ScMoN3 in No. 40, +3% biaxial strain in the (100) plane; DFT (PBEsol); volume: 13 Å³ per atom